Computed values

aqueous [PbCl2(H2O)], trigonal pyramidal, singlet by ωB97M-V/SMD//B3LYP-D4 with no outer waters -> Wiberg index W_Pb–Cl 0.62, Pb–O(water) Wiberg bond order 0.24